Simulation summary

the gas-phase reaction TiCl4 + H2O → TiCl3(OH) + HCl was studied in transition-state theory on r2SCAN-D4//PBE0-D3(BJ) (remark: not checked against measurements; the barrier from the reactants' complex may be much higher), where its log10 of the rate per molecule in s⁻¹ under 100 Pa of the co-reactant (200 °C) equals -0.2, its log10 of the rate per molecule in s⁻¹ under 100 Pa of the co-reactant (300 °C) equals 0.5 and its log10 of the rate per molecule in s⁻¹ under 100 Pa of the co-reactant (400 °C) equals 0.9.
Within transition-state theory on ωB97M-V//PBE0-D3(BJ), the gas-phase reaction VMe4 + NH3 → VMe3(NH2) + CH4 (remark: not checked against measurements; the barrier from the reactants' complex may be much higher) is found to have a log10 of the rate per molecule in s⁻¹ under 100 Pa of the co-reactant (200 °C) of -6.1, a log10 of the rate per molecule in s⁻¹ under 100 Pa of the co-reactant (300 °C) of -4.7 and a log10 of the rate per molecule in s⁻¹ under 100 Pa of the co-reactant (400 °C) of -3.6.
the gas-phase reaction AsEt3 + NH3 → AsEt2(NH2) + C2H6 was studied in transition-state theory on PBE0-D3(BJ) (remark: not checked against measurements; the barrier from the reactants' complex may be much higher), where its log10 of the rate per molecule in s⁻¹ under 100 Pa of the co-reactant (200 °C) equals -25.0, its log10 of the rate per molecule in s⁻¹ under 100 Pa of the co-reactant (300 °C) equals -20.1 and its log10 of the rate per molecule in s⁻¹ under 100 Pa of the co-reactant (400 °C) equals -16.7.
Within transition-state theory on r2SCAN-D4//PBE0-D3(BJ), the gas-phase reaction BiH3 + NH3 → BiH2(NH2) + H2 (remark: not checked against measurements; the barrier from the reactants' complex may be much higher) is found to have a log10 of the rate per molecule in s⁻¹ under 100 Pa of the co-reactant (200 °C) of -13.9, a log10 of the rate per molecule in s⁻¹ under 100 Pa of the co-reactant (300 °C) of -10.8 and a log10 of the rate per molecule in s⁻¹ under 100 Pa of the co-reactant (400 °C) of -8.6.
the gas-phase reaction InMe2(dmp) + NH3 → InMe(NH2)(dmp) + CH4 (dmp: 3-dimethylaminopropyl) was studied in transition-state theory on ωB97M-V//PBE0-D3(BJ) (remark: not checked against measurements; the barrier from the reactants' complex may be much higher), where its log10 of the rate per molecule in s⁻¹ under 100 Pa of the co-reactant (200 °C) equals -8.8, its log10 of the rate per molecule in s⁻¹ under 100 Pa of the co-reactant (300 °C) equals -6.9 and its log10 of the rate per molecule in s⁻¹ under 100 Pa of the co-reactant (400 °C) equals -5.5.
Within transition-state theory on r2SCAN-D4//PBE0-D3(BJ), the gas-phase reaction WOBr4 + SiH4 → W(O)HBr3 + SiH3Br (remark: not checked against measurements) is found to have a log10 of the rate per molecule in s⁻¹ under 100 Pa of the co-reactant (200 °C) of -6.0, a log10 of the rate per molecule in s⁻¹ under 100 Pa of the co-reactant (300 °C) of -4.5 and a log10 of the rate per molecule in s⁻¹ under 100 Pa of the co-reactant (400 °C) of -3.4.
the gas-phase reaction ZnI2 + HF → ZnFI + HI was studied in transition-state theory on CCSD(T)//PBE0-D3(BJ) (remark: not checked against measurements; the saddle lies below the separated products; the barrier from the reactants' complex may be much higher), where its log10 of the rate per molecule in s⁻¹ under 100 Pa of the co-reactant (200 °C) equals -2.8, its log10 of the rate per molecule in s⁻¹ under 100 Pa of the co-reactant (300 °C) equals -1.5 and its log10 of the rate per molecule in s⁻¹ under 100 Pa of the co-reactant (400 °C) equals -0.6.
Within transition-state theory on PBE0-D3(BJ), the gas-phase reaction Ti(NEt2)4 + H2S → Ti(NEt2)3(SH) + HNEt2 (remark: not checked against measurements; the barrier from the reactants' complex may be much higher) is found to have a log10 of the rate per molecule in s⁻¹ under 100 Pa of the co-reactant (200 °C) of 2.1, a log10 of the rate per molecule in s⁻¹ under 100 Pa of the co-reactant (300 °C) of 2.1 and a log10 of the rate per molecule in s⁻¹ under 100 Pa of the co-reactant (400 °C) of 2.0.
Within transition-state theory on r2SCAN-D4//PBE0-D3(BJ), the gas-phase reaction ZnMe2 + HF → ZnMeF + CH4 (remark: not checked against measurements; the barrier from the reactants' complex may be much higher) is found to have a log10 of the rate per molecule in s⁻¹ under 100 Pa of the co-reactant (200 °C) of 1.6, a log10 of the rate per molecule in s⁻¹ under 100 Pa of the co-reactant (300 °C) of 2.0 and a log10 of the rate per molecule in s⁻¹ under 100 Pa of the co-reactant (400 °C) of 2.3.
Within transition-state theory on ωB97M(2)//PBE0-D3(BJ), the gas-phase reaction Y(iPr-amd)3 + H2O → Y(OH)(iPr-amd)2 + HiPr-amd (iPr-amd: N,N'-diisopropylacetamidinato) (remark: not checked against measurements; the saddle lies below the separated products; the reactants first form a complex; the barrier from the reactants' complex may be much higher) is found to have a log10 of the rate per molecule in s⁻¹ under 100 Pa of the co-reactant (200 °C) of 5.1, a log10 of the rate per molecule in s⁻¹ under 100 Pa of the co-reactant (300 °C) of 5.3 and a log10 of the rate per molecule in s⁻¹ under 100 Pa of the co-reactant (400 °C) of 4.7.
Within transition-state theory on ωB97M(2)//PBE0-D3(BJ), the gas-phase reaction Mg(EtCp)2 + H2O → Mg(EtCp)(OH) + EtCpH (remark: not checked against measurements; the saddle lies below the separated products; the barrier from the reactants' complex may be much higher) is found to have a log10 of the rate per molecule in s⁻¹ under 100 Pa of the co-reactant (200 °C) of 0.2, a log10 of the rate per molecule in s⁻¹ under 100 Pa of the co-reactant (300 °C) of 0.6 and a log10 of the rate per molecule in s⁻¹ under 100 Pa of the co-reactant (400 °C) of 0.9.
the gas-phase reaction WH6 + NH3 → WH5(NH2) + H2 was studied in transition-state theory on PBE0-D3(BJ) (remark: not checked against measurements; the reactants first form a complex; the barrier from the reactants' complex may be much higher), where its log10 of the rate per molecule in s⁻¹ under 100 Pa of the co-reactant (200 °C) equals 4.2, its log10 of the rate per molecule in s⁻¹ under 100 Pa of the co-reactant (300 °C) equals 4.0 and its log10 of the rate per molecule in s⁻¹ under 100 Pa of the co-reactant (400 °C) equals 3.9.
Within transition-state theory on ωB97M(2)//PBE0-D3(BJ), the gas-phase reaction Rh(allyl)3 + NH3 → Rh(allyl)2(NH2) + propene (remark: not checked against measurements; the barrier from the reactants' complex may be much higher) is found to have a log10 of the rate per molecule in s⁻¹ under 100 Pa of the co-reactant (200 °C) of -14.8, a log10 of the rate per molecule in s⁻¹ under 100 Pa of the co-reactant (300 °C) of -11.8 and a log10 of the rate per molecule in s⁻¹ under 100 Pa of the co-reactant (400 °C) of -9.6.
the gas-phase reaction Ru(EtCp)2 + H2O → Ru(EtCp)(OH) + EtCpH was studied in transition-state theory on ωB97M-V//PBE0-D3(BJ) (remark: not checked against measurements; the saddle lies below the separated products; the barrier from the reactants' complex may be much higher), where its log10 of the rate per molecule in s⁻¹ under 100 Pa of the co-reactant (200 °C) equals -20.6, its log10 of the rate per molecule in s⁻¹ under 100 Pa of the co-reactant (300 °C) equals -16.5 and its log10 of the rate per molecule in s⁻¹ under 100 Pa of the co-reactant (400 °C) equals -13.6.
the gas-phase reaction VCl4 + NH3 → VCl3(NH2) + HCl was studied in transition-state theory on ωB97M(2)//PBE0-D3(BJ) (remark: not checked against measurements; the barrier from the reactants' complex may be much higher), where its log10 of the rate per molecule in s⁻¹ under 100 Pa of the co-reactant (200 °C) equals -5.8, its log10 of the rate per molecule in s⁻¹ under 100 Pa of the co-reactant (300 °C) equals -4.2 and its log10 of the rate per molecule in s⁻¹ under 100 Pa of the co-reactant (400 °C) equals -3.1.
Within transition-state theory on ωB97M(2)//PBE0-D3(BJ), the gas-phase reaction TaH5 + H2O → TaH4(OH) + H2 (remark: not checked against measurements; the reactants first form a complex; the barrier from the reactants' complex may be much higher) is found to have a log10 of the rate per molecule in s⁻¹ under 100 Pa of the co-reactant (300 °C) of 6.9 and a log10 of the rate per molecule in s⁻¹ under 100 Pa of the co-reactant (400 °C) of 6.3.
Within transition-state theory on PBE0-D3(BJ), the gas-phase reaction AlH3(NMe3) + HF → AlH2F(NMe3) + H2 (remark: not checked against measurements; the reactants first form a complex; the barrier from the reactants' complex may be much higher) is found to have a log10 of the rate per molecule in s⁻¹ under 100 Pa of the co-reactant (200 °C) of 3.9, a log10 of the rate per molecule in s⁻¹ under 100 Pa of the co-reactant (300 °C) of 3.7 and a log10 of the rate per molecule in s⁻¹ under 100 Pa of the co-reactant (400 °C) of 3.6.
the gas-phase reaction As(OiPr)3 + H2O → As(OH)(OiPr)2 + iPrOH was studied in transition-state theory on r2SCAN-D4//PBE0-D3(BJ) (remark: not checked against measurements; the barrier from the reactants' complex may be much higher), where its log10 of the rate per molecule in s⁻¹ under 100 Pa of the co-reactant (200 °C) equals -7.5, its log10 of the rate per molecule in s⁻¹ under 100 Pa of the co-reactant (300 °C) equals -5.9 and its log10 of the rate per molecule in s⁻¹ under 100 Pa of the co-reactant (400 °C) equals -4.7.
Within transition-state theory on ωB97M(2)//PBE0-D3(BJ), the gas-phase reaction In(OtBu)3 + NH3 → In(NH2)(OtBu)2 + tBuOH (remark: not checked against measurements; the saddle lies below the separated products; the reactants first form a complex; the barrier from the reactants' complex may be much higher) is found to have a log10 of the rate per molecule in s⁻¹ under 100 Pa of the co-reactant (200 °C) of 5.9, a log10 of the rate per molecule in s⁻¹ under 100 Pa of the co-reactant (300 °C) of 5.3 and a log10 of the rate per molecule in s⁻¹ under 100 Pa of the co-reactant (400 °C) of 4.9.
Within transition-state theory on r2SCAN-D4//PBE0-D3(BJ), the gas-phase reaction Zr(NMe2)4 + H2O → Zr(NMe2)3(OH) + HNMe2 (remark: not checked against measurements; the reactants first form a complex; the barrier from the reactants' complex may be much higher) is found to have a log10 of the rate per molecule in s⁻¹ under 100 Pa of the co-reactant (200 °C) of 5.6, a log10 of the rate per molecule in s⁻¹ under 100 Pa of the co-reactant (300 °C) of 5.0 and a log10 of the rate per molecule in s⁻¹ under 100 Pa of the co-reactant (400 °C) of 4.6.
Within transition-state theory on CCSD(T)//PBE0-D3(BJ), the gas-phase reaction SiH4 + NH3 → SiH3(NH2) + H2 (remark: not checked against measurements; the barrier from the reactants' complex may be much higher) is found to have a log10 of the rate per molecule in s⁻¹ under 100 Pa of the co-reactant (200 °C) of -16.6, a log10 of the rate per molecule in s⁻¹ under 100 Pa of the co-reactant (300 °C) of -13.0 and a log10 of the rate per molecule in s⁻¹ under 100 Pa of the co-reactant (400 °C) of -10.5.
the gas-phase reaction WOCl4 + H2 → W(O)HCl3 + HCl was studied in transition-state theory on PBE0-D3(BJ) (remark: not checked against measurements), where its log10 of the rate per molecule in s⁻¹ under 100 Pa of the co-reactant (200 °C) equals -11.6, its log10 of the rate per molecule in s⁻¹ under 100 Pa of the co-reactant (300 °C) equals -8.8 and its log10 of the rate per molecule in s⁻¹ under 100 Pa of the co-reactant (400 °C) equals -6.9.
Within transition-state theory on ωB97M-V//PBE0-D3(BJ), the gas-phase reaction Mo(OEt)6 + H2O → Mo(OH)(OEt)5 + EtOH (remark: not checked against measurements; the barrier from the reactants' complex may be much higher) is found to have a log10 of the rate per molecule in s⁻¹ under 100 Pa of the co-reactant (200 °C) of -5.6, a log10 of the rate per molecule in s⁻¹ under 100 Pa of the co-reactant (300 °C) of -4.3 and a log10 of the rate per molecule in s⁻¹ under 100 Pa of the co-reactant (400 °C) of -3.4.
the gas-phase reaction WCl5 + NH3 → WCl4(NH2) + HCl was studied in transition-state theory on ωB97M(2)//PBE0-D3(BJ) (remark: not checked against measurements; spin-orbit coupling is treated only roughly; the barrier from the reactants' complex may be much higher), where its log10 of the rate per molecule in s⁻¹ under 100 Pa of the co-reactant (200 °C) equals 0.7, its log10 of the rate per molecule in s⁻¹ under 100 Pa of the co-reactant (300 °C) equals 1.0 and its log10 of the rate per molecule in s⁻¹ under 100 Pa of the co-reactant (400 °C) equals 1.3.
the gas-phase reaction Zr(OtBu)4 + NH3 → Zr(NH2)(OtBu)3 + tBuOH was studied in transition-state theory on PBE0-D3(BJ) (remark: not checked against measurements; the saddle lies below the separated products; the barrier from the reactants' complex may be much higher), where its log10 of the rate per molecule in s⁻¹ under 100 Pa of the co-reactant (200 °C) equals -4.0, its log10 of the rate per molecule in s⁻¹ under 100 Pa of the co-reactant (300 °C) equals -3.3 and its log10 of the rate per molecule in s⁻¹ under 100 Pa of the co-reactant (400 °C) equals -2.8.
Within transition-state theory on ωB97M(2)//PBE0-D3(BJ), the gas-phase reaction Co(EtCp)2 + H2 → Co(EtCp)H + EtCpH (remark: not checked against measurements; the saddle lies below the separated products; the functionals disagree widely; far from the other functionals; a ground state's spin is unsure; the products need a change of spin; oxidative addition wasn't searched) is found to have a log10 of the rate per molecule in s⁻¹ under 100 Pa of the co-reactant (200 °C) of -20.8, a log10 of the rate per molecule in s⁻¹ under 100 Pa of the co-reactant (300 °C) of -15.1 and a log10 of the rate per molecule in s⁻¹ under 100 Pa of the co-reactant (400 °C) of -11.2.
the gas-phase reaction AlH3 + HF → AlH2F + H2 was studied in transition-state theory on ωB97M-V//PBE0-D3(BJ) (remark: not checked against measurements; the reactants first form a complex; the barrier from the reactants' complex may be much higher), where its log10 of the rate per molecule in s⁻¹ under 100 Pa of the co-reactant (300 °C) equals 6.8 and its log10 of the rate per molecule in s⁻¹ under 100 Pa of the co-reactant (400 °C) equals 6.4.
the gas-phase reaction Si3H8 + H2O → SiH2(SiH3)(OH) + SiH4 was studied in transition-state theory on PBE0-D3(BJ) (remark: not checked against measurements; the barrier from the reactants' complex may be much higher), where its log10 of the rate per molecule in s⁻¹ under 100 Pa of the co-reactant (200 °C) equals -14.2, its log10 of the rate per molecule in s⁻¹ under 100 Pa of the co-reactant (300 °C) equals -11.2 and its log10 of the rate per molecule in s⁻¹ under 100 Pa of the co-reactant (400 °C) equals -9.1.
Within transition-state theory on ωB97M(2)//PBE0-D3(BJ), the gas-phase reaction Al(iPr)3 + H2O → Al(iPr)2(OH) + C3H8 (remark: not checked against measurements; the reactants first form a complex; the barrier from the reactants' complex may be much higher) is found to have a log10 of the rate per molecule in s⁻¹ under 100 Pa of the co-reactant (200 °C) of 3.0, a log10 of the rate per molecule in s⁻¹ under 100 Pa of the co-reactant (300 °C) of 2.8 and a log10 of the rate per molecule in s⁻¹ under 100 Pa of the co-reactant (400 °C) of 2.7.
the gas-phase reaction Mo(iPr-amd)3 + NH3 → Mo(NH2)(iPr-amd)2 + HiPr-amd (iPr-amd: N,N'-diisopropylacetamidinato) was studied in transition-state theory on r2SCAN-D4//PBE0-D3(BJ) (remark: not checked against measurements; the saddle lies below the separated products; a ground state's spin is unsure; the barrier from the reactants' complex may be much higher), where its log10 of the rate per molecule in s⁻¹ under 100 Pa of the co-reactant (200 °C) equals -1.1, its log10 of the rate per molecule in s⁻¹ under 100 Pa of the co-reactant (300 °C) equals 0.5 and its log10 of the rate per molecule in s⁻¹ under 100 Pa of the co-reactant (400 °C) equals 0.7.
Within transition-state theory on ωB97M(2)//PBE0-D3(BJ), the gas-phase reaction SiCl4 + H2O → SiCl3(OH) + HCl (remark: not checked against measurements; the barrier from the reactants' complex may be much higher) is found to have a log10 of the rate per molecule in s⁻¹ under 100 Pa of the co-reactant (200 °C) of -7.4, a log10 of the rate per molecule in s⁻¹ under 100 Pa of the co-reactant (300 °C) of -5.6 and a log10 of the rate per molecule in s⁻¹ under 100 Pa of the co-reactant (400 °C) of -4.2.
the gas-phase reaction IrH(PF3)4 + NH3 → Ir(NH2)(PF3)4 + H2 was studied in transition-state theory on PBE0-D3(BJ) (remark: not checked against measurements; a lower saddle may have been missed; the barrier from the reactants' complex may be much higher), where its log10 of the rate per molecule in s⁻¹ under 100 Pa of the co-reactant (200 °C) equals -32.1, its log10 of the rate per molecule in s⁻¹ under 100 Pa of the co-reactant (300 °C) equals -25.7 and its log10 of the rate per molecule in s⁻¹ under 100 Pa of the co-reactant (400 °C) equals -21.3.